First-principles data

Q: What does r2SCAN+D4 give for a neutral Al-on-Ba antisite (14-fold site) in Al6Ba5 in P-6m2 (cell size N_atoms = 33)?
A: The average DOS within approximately ±0.4 eV of the Fermi level is 0.649 states/eV per atom.